{"formula": "NiSi", "sg": "Pnma", "case": "O trapped at a vacancy of Si, O next to 1 Si and 3 Ni", "xc": "DFT-r2SCAN", "energy quantum of the softest of the three localised oxygen vibrations with the host held fixed [meV]": 37, "second-lowest of the three local vibrational mode energies of O (host atoms fixed) [meV]": 57, "highest vibrational mode energy ħω of O (host atoms fixed) [meV]": 63}